When the Ga_Si–In_Si pair in Si-I (charge -1, spin 1/2, about C3v symmetry, nucleus: Si with 4 Si at 2.34 to 2.36 Å, 6.19 Å from the atom with the most spin, mean of 3 alike) is calculated with DD-PBE0 on HSE06 geometries, the net spin on the atom (in its Voronoi cell) is 0.025 electrons.